First-principles data

r2SCAN+rVV10 predicts that a 2D Ga2Se3 monolayer of the α-In2Se3 structure type (ε = -4% biaxial, coherent polarization switching path with the lattice fixed, start with the fourfold metal at the bottom and sixfold on top, s the all-atom path length) (remark: not checked against measurements) has an out-of-plane offset of the central anion from the metals' mean height, positive upward, at s = 2.1 Å of 0.00 Å.